- amorphous oxide of Ga and Zn in the atomic ratio 2:1, O vacancy holding one H (charge 0; as H on metal; the missing O was bonded to 2 Ga and 1 Zn; nearest metals Zn at 1.7 Å, Ga at 2.1 Å, Ga at 2.5 Å, Ga at 3.0 Å and Ga at 3.2 Å): HSE06 (remark: not checked against measurements; a learned potential made the glass; it may ionize in a larger cell) ΔE vs. the mean of the q+1 and q−1 charge states (state q never stable if ΔE > 0) 0.79 eV